Simulation summary

Compound; Space group; Case; Method; Remark; Result
trigonal Ru3Co6Cu5; P3m1; uniaxial ε_[0001] = +1%, ε_⊥ = 0; PET-OMat-S (machine-learned potential); -; "energy relative to the unstrained cell 1.108 meV/atom; uniaxial stress, positive in tension 2.921 GPa"
α-quartz silica; P3221; -2% (0001) biaxial strain; PET-OMat-S+D3(BJ) (machine-learned potential); -; "energy relative to the unstrained cell 2.956 meV/atom; mean in-plane stress, positive in tension -1.937 GPa"
FeNiTe2; P-3m1; -4.5% biaxial strain in the (10-10) plane; MACE-MPA-0 (machine-learned potential); -; "energy relative to the unstrained cell 31.33 meV/atom; mean in-plane stress, positive in tension -6.656 GPa"
tetragonal CdZn4Se5; I-4m2; uniaxially strained by -0.8% along [110]; GGA-PBE; -; "energy relative to the unstrained cell 0.240 meV/atom; uniaxial stress, positive in tension -0.324 GPa"
rhombohedral Cd3Hg2Te5; R3m; +1% (100) biaxial strain; Stillinger-Weber (force field); -; "energy relative to the unstrained cell 1.554 meV/atom; mean in-plane stress, positive in tension 0.723 GPa"
monoclinic As3Sb; Pm; uniaxially strained by -0.8% along [001]; GGA-PBEsol; -; "energy relative to the unstrained cell 0.554 meV/atom; uniaxial stress, positive in tension -1.012 GPa"
cubic Ba2ZrTiO6; Fm-3m; uniaxially strained by +3% along [001]; rigid-ion Morse (force field); -; "energy relative to the unstrained cell 6.253 meV/atom; uniaxial stress, positive in tension 4.644 GPa"
2H-gallium arsenide; -; uniaxially strained by -0.75% along [0001]; bond-order (force field); -; "energy relative to the unstrained cell 0.480 meV/atom; uniaxial stress, positive in tension -0.896 GPa"
rhombohedral BiFeO3; R3c; +3% uniaxial strain along [0001], other dimensions held; MACE-MPA-0 (machine-learned potential); not the ground state; "energy relative to the unstrained cell 4.850 meV/atom; uniaxial stress, positive in tension 3.914 GPa"
orthorhombic MnFeNi2; Pmm2; uniaxially strained by -3.6% along [100]; MEAM (force field); -; "energy relative to the unstrained cell 11.42 meV/atom; uniaxial stress, positive in tension -9.285 GPa"
lacunar spinel Mo4GaSe8; -; +0.8% (001) biaxial strain; GGA-PBEsol; -; "energy relative to the unstrained cell 0.984 meV/atom; mean in-plane stress, positive in tension 1.118 GPa"
antifluorite lithium oxide; -; +3.6% (001) biaxial strain; r2SCAN+D3(BJ); -; "energy relative to the unstrained cell 14.88 meV/atom; mean in-plane stress, positive in tension 7.967 GPa"
m-hafnium oxide; -; (100) biaxial strain, ε_∥ = +3%, ε_⊥ = 0; GGA-PBE; -; "energy relative to the unstrained cell 29.50 meV/atom; mean in-plane stress, positive in tension 12.11 GPa"
monoclinic AgCuSnSe3; Cm; uniaxially strained by +1.5% along [100]; GGA-PBEsol; -; "energy relative to the unstrained cell 1.027 meV/atom; uniaxial stress, positive in tension 0.941 GPa"
ZrTi5N6; C2/m; +1% biaxial strain in the (001) plane; GFN1-xTB (tight binding); -; "energy relative to the unstrained cell 2.524 meV/atom; mean in-plane stress, positive in tension 3.930 GPa"
rhombohedral SnSi4C5; R3m; -0.5% (0001) biaxial strain; SevenNet-l3i5 (machine-learned potential); -; "energy relative to the unstrained cell 0.918 meV/atom; mean in-plane stress, positive in tension -2.532 GPa"
CsPbSnI5; Fmmm; +1% uniaxial strain along [010], other dimensions held; revPBE+D3(BJ); -; "energy relative to the unstrained cell 0.475 meV/atom; uniaxial stress, positive in tension 0.366 GPa"
tetragonal Ge9Si; I-4m2; +2.4% (001) biaxial strain; PET-OMat-S (machine-learned potential); -; "energy relative to the unstrained cell 8.859 meV/atom; mean in-plane stress, positive in tension 2.413 GPa"
high-temperature clinoenstatite (magnesium metasilicate); C2/c; uniaxial ε_[001] = +2%, ε_⊥ = 0; GGA-PBE; -; "energy relative to the unstrained cell 2.624 meV/atom; uniaxial stress, positive in tension 4.011 GPa"
trigonal Sc2InGaO6; P-3m1; uniaxially strained by -0.75% along [0001]; SevenNet-l3i5 (machine-learned potential); -; "energy relative to the unstrained cell 0.475 meV/atom; uniaxial stress, positive in tension -1.602 GPa"
AlSiGeTaO8; I-4m2; +0.5% biaxial strain in the (001) plane; PET-OMat-S (machine-learned potential); -; "energy relative to the unstrained cell 0.653 meV/atom; mean in-plane stress, positive in tension 1.991 GPa"
TaNb3N4; Imm2; -2.4% biaxial strain in the (001) plane; MACE-MPA-0 (machine-learned potential); -; "energy relative to the unstrained cell 26.39 meV/atom; mean in-plane stress, positive in tension -16.57 GPa"
SnGeTe2; -; sheet, +2% biaxial strain in its plane; PET-MAD-S 1.6 (machine-learned potential); doubtful: it relaxed to a cell whose proportions differ from the given one's by over 8%; "energy relative to the unstrained cell 5.053 meV/atom; mean in-plane stress, positive in tension 0.749 N/m"
monoclinic In2GaAlO6; Cm; shear strain of +3.38% between the [100] and [010] directions; GGA-PBEsol; -; "energy relative to the unstrained cell 2.697 meV/atom; shear stress 2.106 GPa"
rhombohedral Ga2CS; R3m; uniaxially strained by -1% along [0001]; GGA-PBEsol; -; "energy relative to the unstrained cell 0.913 meV/atom; uniaxial stress, positive in tension -1.570 GPa"
boron nitride; -; two-dimensional crystal, uniaxial ε = +1.2% along the shortest lattice translation; GGA-PBEsol; doubtful: it includes the strain energy of another functional's geometry; energy relative to the unstrained cell 5.023 meV/atom
orthorhombic BaPbZr2O6; Pmm2; (001) biaxial strain, ε_∥ = -3%, ε_⊥ = 0; GGA-PBEsol; -; "energy relative to the unstrained cell 31.75 meV/atom; mean in-plane stress, positive in tension -11.92 GPa"
CdZnO2; P3m1; +1.5% biaxial strain in the (0001) plane; GGA-PBE; -; "energy relative to the unstrained cell 2.601 meV/atom; mean in-plane stress, positive in tension 2.002 GPa"
WMoSe4; -; two-dimensional crystal, uniaxial ε = +0.8% along the shortest lattice translation; Stillinger-Weber (force field); -; "energy relative to the unstrained cell 0.687 meV/atom; uniaxial stress, positive in tension 0.895 N/m"
rutile zinc fluoride; -; uniaxially strained by -0.8% along [100]; MACE-MPA-0+D3(BJ) (machine-learned potential); -; "energy relative to the unstrained cell 0.146 meV/atom; uniaxial stress, positive in tension -0.472 GPa"
monoclinic In3GaN4; Pm; +2% (001) biaxial strain; GFN1-xTB (tight binding); -; "energy relative to the unstrained cell 5.530 meV/atom; mean in-plane stress, positive in tension 2.699 GPa"
PdSe2; Pa-3; -1% biaxial strain in the (111) plane; MACE-MPA-0 (machine-learned potential); -; "energy relative to the unstrained cell 1.346 meV/atom; mean in-plane stress, positive in tension -1.074 GPa"